Simulation summary

HSEsol run on CrOCl (chromium(III) oxide chloride) (space group Pmmn) finished: total magnetic moment per atom = 1.00 μ_B/atom
DFT-LDA run on BaMn2Sb2 (space group I4/mmm) (remark: in its own antiferromagnetic order) finished: total magnetic moment per atom = 0.00 μ_B/atom